Computed values

crystal; case; functional; remark; result
Cl on O's site in amorphous In-Ga oxide (In:Ga = 1:2); at an O site originally bonded to Ga at 1.82 Å, In at 2.10 Å, In at 2.21 Å; HSE06 (relaxed in HSE06); "a learned potential made the glass; not checked against measurements; one site in one model; includes a lasting rearrangement of the glass"; transition level (-/+) below E_c -0.51 eV
substitutional point defect Na_B in an unsupported h-BN monolayer; -; rev-vdW-DF2; "the conduction band edge is a weakly bound state; such values missed their lab check"; "acceptor level (-/0) below E_c 1.94 eV; double acceptor level (2-/-) below E_c -0.41 eV"
substitutional N at the O site in a-InGaZnO with In:Ga:Zn = 2:3:1; at an O site originally bonded to Ga at 1.86 Å, In at 2.05 Å, Ga at 2.23 Å; HISS; "a learned potential made the glass; not checked against measurements, and a related check on crystals missed; a single hole may be bound too weakly; one site in one model; may include the glass's own relaxation"; "donor level (0/+) below E_c 1.09 eV; acceptor level (-/0) below E_c 1.43 eV; donor level (0/+) above E_v 2.62 eV; acceptor level (-/0) above E_v 2.28 eV"
nitrogen-on-oxygen substitutional defect in In2O3 (amorphous); on a fourfold-coordinated O site with In neighbors at 2.12, 2.15, 2.17 and 2.47 Å in the defect-free host; HSE06 (relaxed in HSE06); "a learned potential made the glass; not checked against measurements, and a related check on crystals missed; one site in one model"; "acceptor level (-/0) below E_c 0.47 eV; acceptor level (-/0) above E_v 1.63 eV"